{"formula": "low-density amorphous InGaZnO4 (4.75 g/cm³)", "case": "Zn atom (bonded to 4 O; 2.34 Å from the defect) at interstitial H (charge -1; as a hydroxyl; nearest metals Zn at 2.3 Å, In at 2.6 Å, In at 2.7 Å, In at 2.8 Å and Ga at 2.9 Å)", "xc": "HSE06 on r2SCAN geometries", "remark": "such values missed their lab check; a learned potential made the glass; metals trap two of the electrons, and in HSE06 such forms are almost never as stable as charge +1; includes a lasting rearrangement of the glass", "quadrupole coupling C_Q of ⁶⁷Zn [MHz]": 23.9}